orthorhombic CBr₂O₄ (space group Pna2₁) was studied in rMS-RPBEl (remark: doubtful: it includes the strain energy of another functional's geometry), where its formation energy equals -0.16 eV per atom.
Within HSE06, HgCd7S6Se2 (space group P3m1) is found to have a calculated smallest direct gap of 1.463 eV and a median energy of the optical transitions of 6.376 eV.
Within MACE-MPA-0 (machine-learned potential), Hf5Mn4Cu (space group P4/mmm) (remark: without LO-TO splitting) is found to have a highest zone-center phonon frequency of 198 cm⁻¹.
Within MACE-MPA-0 (machine-learned potential), rhombohedral H₄SnNBr₃ (space group R3) is found to have a shear modulus (Hill average) of 3.73 GPa, a Young's modulus (Hill average) of 10.01 GPa, an elastic constant C11 of 21.42 GPa, an elastic constant C12 of 12.92 GPa, an elastic constant C13 of 7.26 GPa and an elastic constant C33 of 9.82 GPa.
trigonal GeSc₄Se₇ (space group P3̄m1) (under uniaxial strain of +1.5% in the [112̄0] direction) was studied in r2SCAN+rVV10, where its mean transverse strain equals -0.355 %.
Within SevenNet-l3i5 (machine-learned potential), cubic Cs₃SO₄F (space group P4̄3m) is found to have a longitudinal speed of sound in a polycrystal of 3.153 km/s, a transverse speed of sound in a polycrystal of 1.712 km/s and an elastic Debye temperature of 196.7 K.
Within HSE06+D3, monoclinic C₁₀H₉BrClNO₂ (space group P2₁) is found to have a calculated band gap of 5.03 eV.
NbW3S5Te3 (space group P3m1) (+3% biaxial strain in the (0001) plane, other dimensions held) was studied in HSE06+D3(BJ), where its calculated band gap equals 0.00 eV.